First-principles data

When a nanosheet of orthorhombic thallium(I) iodide (number of layers: 2) is calculated with rev-vdW-DF2, the electron affinity is 2.99 eV. When TlI (Cmcm) is measured, the electron affinity is 3 eV (p-type).
When a neutral Cl-site vacancy in ZrPCl (space group P3m1, No. 156) (+2.4% biaxial strain in the (0001) plane, 27-atom supercell) is calculated with PBE+D3(BJ) (remark: doubtful), the net μ_spin per cell is 0.923 Bohr magnetons.
We ran LAK on In on the Sn site in KSn2Cl5 (space group I4/mcm, No. 140) (25% In doping) and found that its net μ_spin per cell is 1 Bohr magnetons and its largest local magnetic moment (spin contribution) is 0.421 Bohr magnetons.
We ran DFT (PBEsol) on rutile vanadium dioxide and found that its density of states within about 0.4 eV of the Fermi energy is 0.543 states/eV per atom, its DOS spin polarization near EF is 70.32 % and its largest local magnetic moment (spin contribution) is 1.016 Bohr magnetons.
When MgCdTe2(11-20) surface (space group R3m, No. 160) (9.3 Å thick) is calculated with PBE+D3, the calculated E_gap is 1.85 eV.
When Ag substituting for Au in AuIn2 (space group Fm-3m) (25% Ag) is calculated with DFT (PBEsol), the lattice parameter a is 6.536 angstrom, the mean distance between the dopant and its 8 nearest neighbours is 2.829 angstrom and the per-atom volume change ΔV/V0 is 0.561 %.
When CsCl-type MgRh(110) surface (10.9 Å thick) is calculated with MACE-MPA-0 (machine-learned potential), the E_surf is 1.48 J/m².
When PtNiSi2(010) surface (space group Pmc2_1, No. 26) (5.9 Å thick) is calculated with DFT (PBE), the E_surf is 1.93 J/m².
When BeZn2S3(11-20) surface (space group P3m1, No. 156) (3.7 Å thick) is calculated with DFT (PBEsol), the electron affinity is 2.99 eV.
When Ni2AsBi(11-20) surface (space group P-6m2, No. 187) (5.7 Å thick) is calculated with DFT (r2SCAN), the work function φ is 4.56 eV.
When a (10-10) surface slab of hafnium (Hf) (approximately 11 Å thick) is calculated with DFT (LDA), the density of states within about 0.2 eV of the Fermi energy is 1.321 states/eV per atom.
When Hg on the Ga site in In3GaSe3S (space group P3m1, No. 156) (1 in every 4, with -1.6% equibiaxial strain parallel to (0001) in the ordered crystal's frame) is calculated with PBE+D3(BJ), the lattice parameter a is 3.863 angstrom, the cell length c is 16.30 angstrom, the mean distance between the dopant and its 4 nearest neighbours is 2.687 angstrom and the per-atom volume change ΔV/V0 is -1.154 %.
When the (100) facet of zirconium dioxide (ZrO2) (space group P4_2/nmc, No. 137) (7.2 Å thick) is calculated with hybrid DFT (HSE06), the valence band maximum below the vacuum level is 7.06 eV.
When the (110) surface of L10 NiFe (space group P4/mmm) (5.2 Å film) is calculated with DFT (PBEsol), the E_surf is 2.75 J/m².
When Se on the I site in CsCl-type rubidium iodide (on 1 of 16 sublattice sites) is calculated with DFT (PBEsol), the net μ_spin per cell is 1 Bohr magnetons and the largest local magnetic moment (spin contribution) is 0.758 Bohr magnetons.
When Hf2S3Se (space group P3m1, No. 156) is calculated with hybrid DFT (HSE06), the calculated width of the largest electronic gap close to EF is 1.246 eV and the calculated HOMO-LUMO energy gap ΔEHL is 1.246 eV.
When CdHgS2(100) surface (space group Pca2_1, No. 29) (7.2 Å thick) is calculated with DFT (PBEsol), the electron affinity is 4.56 eV.
When LaSi2NbO8 (space group I-4m2) is calculated with DFT (PBEsol) (remark: without LO-TO splitting), the maximum zone-center phonon frequency (no LO-TO splitting) is 1031 cm^-1.
When Y3FeCu (space group P63/m) is calculated with MS2, the total magnetic moment per atom is 0.10 μB per atom.
When spinel Y2CdSe4 is calculated with MACE-MPA-0+D3(BJ) (machine-learned potential), the max. Γ phonon freq. (computed cell) is 218.7 cm^-1.
We ran MACE-MPA-0 (machine-learned potential) on a neutral O-site vacancy (site 4 of 6) in MgZn2O3 (space group P3m1, No. 156) (36-atom simulation cell, with respect to the elemental phases) and found that its formation energy is 4.24 eV.
When the (100) surface of B11 ZrAg (space group P4/nmm) (6.9 Å film) is calculated with DFT (LDA), the density of states within about 0.2 eV of the Fermi energy is 0.941 states/eV per atom.
When BaCaW2O8 (space group I-4, No. 82) is calculated with optB86b-vdW (remark: doubtful), the directional harmonic mean hole mass ⟨1/mh*⟩⁻¹ is 2.426 m_e.
We ran PET-OMat-S (machine-learned potential) on Ti3Co2NiSi3 (space group Amm2, No. 38) and found that its formation energy per atom is -0.78 eV/atom.
We ran optB88-vdW on Cl on the C site (site 1 of 4) in Ti3Ta2Nb3C4 (space group P3m1, No. 156) (8.33% Cl doping) and found that its density of states within about 0.4 eV of the Fermi energy is 0.637 states/eV per atom.
When Na2NbSbO6 (space group R3, No. 146) is calculated with HSE06@PBE, the calculated width of the largest electronic gap close to EF is 4.493 eV and the calculated HOMO-LUMO energy gap ΔEHL is 4.493 eV.
We ran DFT (PBEsol) on SnGeTe2(110) surface (space group P4/mmm, No. 123) (12.2 Å thick) and found that its valence band maximum below the vacuum level is 4.18 eV.
We ran DFT (r2SCAN) on L10 CoNi(110) surface (10.3 Å thick) and found that its density of states within about 0.2 eV of the Fermi energy is 0.844 states/eV per atom, its DOS spin polarization near EF is -61.61 % and its largest local magnetic moment (spin contribution) is 2.085 Bohr magnetons.
When GeSiO4 (space group Pmn21) is calculated with HSE06@PBE, the calculated E_gap is 4.85 eV.
We ran PET-OMat-S (machine-learned potential) on GaAl2AsSb2 (space group P3m1, No. 156) and found that its formation energy per atom is -0.22 eV/atom.
We ran DFT (LDA) on Ge3Sb2Se2STe3 (space group Cm) and found that its effective mass of electrons is 0.15 m_e.
We ran DFT (r2SCAN) on a neutral H-site vacancy (site 2 of 2) in KNaH2S2 (space group Pm, No. 6) (36-atom simulation cell, with respect to the elemental phases) (remark: doubtful: it includes the strain energy of another functional's geometry) and found that its formation energy is 1.59 eV.